DFT results

When Ag2CdI4 (silver cadmium iodide) [I-42m] is calculated with r2SCAN+rVV10, the rms vibrational amplitude of silver in the c direction at 298 K is 0.225 Å, the 298 K rms displacement ⟨u_⊥c²⟩^(1/2) of silver atoms is 0.237 Å, the rms vibrational amplitude of cadmium in the c direction at 298 K is 0.188 Å, the 298 K rms displacement ⟨u_⊥c²⟩^(1/2) of cadmium atoms is 0.201 Å, the rms vibrational amplitude of iodine in the c direction at 298 K is 0.191 Å and the 298 K rms displacement ⟨u_⊥c²⟩^(1/2) of iodine atoms is 0.187 Å.

When Cd3AsI2Br [Pm] (at 300 K) is calculated with r2SCAN+rVV10, the 50% quantile of the κ_L-weighted phonon frequency distribution is 18 cm-1 and the 90% quantile of the κ_L-weighted phonon frequency distribution is 91 cm-1.

We ran hybrid DFT (HSE06) on BiTeO3F [Pca2_1] and found that its ε_∞ is 4.37, its refractive index (RI) is 2.09, its birefringence is 0.087, its below-gap reflectance is 0.124 and its clamped-ion polarisability is 11.5 Å³ per formula unit.

We ran DFT (r2SCAN) on Nd3Si2S8I [C2/c] and found that its highest phonon frequency ω_max is 579 cm-1, its frequency of the uppermost LO branch as q → 0 is 579 cm-1, its phonon band center is 227 cm-1, its T_D derived from the average phonon frequency is 435 K, its widest gap in the phonon density of states is 104 cm-1 and its energy of zero-point lattice vibrations is 42.2 meV atom⁻¹.

We ran DFT (r2SCAN) on hexagonal GaNaCs2F6 and found that its Frohlich constant for electrons is 4.32, its binding energy of the electron polaron is 155 meV, its electron polaron effective mass is 1.4 m₀ and its effective longitudinal optical phonon frequency is 34 meV.

When ordered Mg0.5Cd0.5Te [Amm2] is calculated with DFT (r2SCAN), the refractive index n_a (E ∥ a) is 2.502, the refractive index for light polarized along the b axis is 2.442 and the refractive index for polarisation parallel to the c-axis is 2.362.

When BiKGeS4 [P2_1/c] is calculated with r2SCAN+rVV10, the 1D u_rms(K) at 298 K is 0.170 Å, the 1D u_rms(Bi) at 298 K is 0.128 Å, the 1D u_rms(Ge) at 298 K is 0.111 Å and the 1D u_rms(S) at 298 K is 0.132 Å.

When NbVO5 (niobium vanadium oxide) [P4/nmm] is calculated with DFT (r2SCAN), the V–O nearest-neighbor distance is 1.70 Å and the Nb–O nearest-neighbor distance is 1.77 Å.

We ran r2SCAN+rVV10 on Ba4OBr6 [P6_3mc] and found that its Ba phonon band center is 89 cm-1, its O phonon band center is 307 cm-1 and its Br phonon band center is 89 cm-1.

When YPdGa2 intermetallic [Cmcm] is calculated with DFT (r2SCAN), the mean Y on-site force constant is 107 N/m, the mean Pd on-site force constant is 103 N/m and the mean Ga on-site force constant is 103 N/m.

When Ta [Im-3m] (T/K = 300) is calculated with DFT (r2SCAN), the median mean free path Λ of thermal energy carriers is 100 nm, the median group velocity v_g of the heat carriers is 2.0 km s⁻¹ and the median phonon scattering time for heat-carrying modes is 26 ps.

We ran DFT (r2SCAN) on 6H-ZnS and found that its dE_g/dT at 300 K is -0.50 meV/K, its band gap ZPR is -131 meV, its band-gap renormalisation ΔE_g at T = 300 K is -227 meV, its E_g(300 K) − E_g(0 K) is -96 meV and its average electronic permittivity ε_el is 5.40. Experimentally, ZnS (cubic, F-43m) has an electronic permittivity of 5.1 (298 K).

When Ag4HfSe4 (silver hafnium selenide) [I-42m] is calculated with r2SCAN+rVV10 and r2SCAN, the frequency of the strongest IR mode is 241 cm-1, the highest infrared intensity among the vibrational modes is 288 km/mol, the total infrared intensity is 590 km/mol and the ω_LO,max is 251 cm-1.

We ran DFT (r2SCAN) on L12 TiAl3 [Pm-3m] (at 300 K) (remark: metallic, and in good metals electrons carry most of the heat; the lattice part leaves out scattering by electrons, so may be too high) and found that its Wiedemann–Franz estimate of κ_e at T = 300 K is 68 W/(m·K), its phonon thermal conductivity is 29 W/(m·K), its lattice thermal conductivity κ_l in the absence of isotopic disorder is 31 W/(m·K), its phonon thermal conductivity for a grain size of 100 nm is 22 W/(m·K), its thermal diffusivity α (lattice only) is 12 mm²/s, its constant-volume heat capacity is 2.34 MJ/(m³ K) and its anharmonic linewidth/frequency (heat-capacity-weighted, %) is 0.38. Experimentally, TiAl3 (I4/mmm) has a thermal conductivity of 33.5 W/(m K).

When PbAs2O6 [P-31m] (T/K = 300) is calculated with DFT (r2SCAN), the 50% quantile of the κ_L-weighted phonon frequency distribution is 129 cm-1 and the 90% quantile of the κ_L-weighted phonon frequency distribution is 357 cm-1.

We ran DFT (r2SCAN) on NiFeSe4 (nickel iron selenide) [P2_1/c] (T/K = 300) and found that its 50% quantile of the κ_L-weighted phonon frequency distribution is 91 cm-1 and its 90% quantile of the κ_L-weighted phonon frequency distribution is 161 cm-1.